DFT results

| formula | space group | functional | volume [Å³/atom] |
|---|---|---|---|
| AlGaBaTe4 | #125 | MS1 | 36.4 |
| Ir2ZrSSe5 | #8 | rVV10 | 22.1 |